Computed values

r²SCAN predicts that Ni3ZnGa2 in P6/mmm has a magnetic moment of 0.00 μB per atom.
r2SCAN+U predicts that tetragonal Ba2Sr4PbFe4O10Cl6 in #123 has a magnetic moment of 0.00 μB per atom.
HSEsol predicts that IrAlSi6 in R-3 has a magnetic moment of 0.00 μB per atom.
r²SCAN gives tetragonal SrHfTi2O7 in #119 a magnetic moment of 0.00 μB per atom.
r2SCAN+U predicts that CsCuO in Pnma has a magnetic moment of 0.00 μB per atom.
HSE06 predicts that rhombohedral IrPTe in #146 has a magnetic moment of 0.00 μB per atom.
r2SCAN+rVV10 predicts that triclinic Pb7Sb2F20 in #2 has a magnetic moment of 0.00 μB per atom.
r2SCAN+rVV10 predicts that cubic AgIn in #221 has a magnetic moment of 0.00 μB per atom.
r2SCAN+rVV10 predicts that monoclinic Bi2In4S9 in #11 has a magnetic moment of 0.00 μB per atom.
optB86b-vdW predicts that rhombohedral KPt2Se3 in #166 has a magnetic moment of 0.00 μB per atom.
r²SCAN predicts that Cs2HgCd2Te3S in C2 has a magnetic moment of 0.00 μB per atom.
revTPSS predicts that cubic Nb12ZnSb3 in #202 has a magnetic moment of 0.00 μB per atom.
r2SCAN+U predicts that delafossite AgCoO2 in R-3m has a magnetic moment of 0.00 μB per atom.
r²SCAN predicts that monoclinic VP4 in #15 has a magnetic moment of 0.00 μB per atom.
r2SCAN+U predicts that triclinic Cs5NiO2(O2)2 in #1 (remark: the magnetic order is undecided) has a magnetic moment of 0.08 μB per atom.
r2SCAN+U predicts that tetragonal Ac2CuO4 in #139 has a magnetic moment of 0.00 μB per atom.
r2SCAN+rVV10 gives GeSiAs2 in R3m a magnetic moment of 0.00 μB per atom.
r²SCAN predicts that Li2Ba3Zr(PO4)4 in P-3 has a magnetic moment of 0.00 μB per atom.
r²SCAN predicts that orthorhombic Mn8GeSbTe4 in #65 has a magnetic moment of 0.00 μB per atom.
r²SCAN gives trigonal InSnTaO6 in #149 a magnetic moment of 0.00 μB per atom.
r²SCAN predicts that rhombohedral YSi8O in #166 has a magnetic moment of 0.00 μB per atom.
r²SCAN predicts that CaPd4As2 in P42/mnm has a magnetic moment of 0.00 μB per atom.
r²SCAN predicts that cubic WIrGa in #216 has a magnetic moment of 0.00 μB per atom.
HSE06 gives hexagonal CdGe4Si3O12 in #173 a magnetic moment of 0.00 μB per atom.
r2SCANh predicts that tetragonal MgAl2SiN4 in #121 has a magnetic moment of 0.00 μB per atom.
r2SCAN+rVV10 predicts that rhombohedral GeSbAsTe in #160 has a magnetic moment of 0.00 μB per atom.
r²SCAN gives cubic ScTi3N3 in #221 a magnetic moment of 0.16 μB per atom.
r²SCAN gives rhombohedral ScTi3Mo3 in #148 a magnetic moment of 0.00 μB per atom.
r2SCAN+U gives monoclinic Na14Cu7Ti5Sn2O28 in #12 (remark: the magnetic order is undecided) a magnetic moment of 0.12 μB per atom.
r²SCAN predicts that fluorite-type PbO2 has a magnetic moment of 0.00 μB per atom.
r²SCAN gives GeSi5As4 in C2/m a magnetic moment of 0.00 μB per atom.
r²SCAN predicts that orthorhombic Zr4AlN2 in #63 has a magnetic moment of 0.00 μB per atom.